{"formula": "Ne", "sg": "Fm-3m", "xc": "r2SCAN+D3(BJ)", "remark": "doubtful", "harmonic average of the effective mass of holes over crystal directions [mₑ]": 5.436}
{"formula": "21H-carborundum", "case": "+2% biaxial strain in the (0001) plane, other dimensions held", "xc": "r2SCAN+D3(BJ)", "harmonic average of the effective mass of holes over crystal directions [mₑ]": 0.549, "strain energy [meV per atom]": 15.68, "half-trace of the in-plane stress tensor (compression negative) [GPa]": 11.75, "measured": "unstrained SiC (6H, P63mc): hole mass = 1 m_e (single overall value)"}
{"formula": "elemental sulfur (S)", "sg": "P3_221, trigonal", "case": "+1.5% biaxial strain in the (11-20) plane", "xc": "TASK", "harmonic average of the effective mass of holes over crystal directions [mₑ]": 1.573}
{"formula": "La2PbI2", "sg": "R-3m, rhombohedral", "case": "+1% biaxial strain in the (001) plane", "xc": "HLE17", "remark": "doubtful", "harmonic average of the effective mass of holes over crystal directions [mₑ]": 2.005}